Q: What does SCAN0 give for InGa5Sb3BiAs2 (space group Pm) (remark: doubtful: it includes the strain energy of another functional's geometry)?
A: The mixing enthalpy with respect to Pmm2 InGa$_5$Sb$_3$As$_3$ and Pmm2 InGa$_5$Sb$_3$Bi$_3$ is 9.710 meV/atom.